Calculated properties

Compound  Space group  System  Theory  Computed electronic gap between occupied and empty levels [eV]
InGa6Sb7 (indium gallium antimonide)  P1  V(Sb)^0 defect (site 4 of 4), 28-atom host supercell  PBEsol  0.000